Simulation summary

rhodium aluminide in P2₁3, on the lattice of PdAl
functional: PBEsol
bulk modulus B: 157 GPa